DFT results

| crystal | symmetry | method | volume [Å³ per atom] |
|---|---|---|---|
| Co3 Ti2 Y1 | P4/mmm, tetragonal | DFT-PBEsol | 14.2 |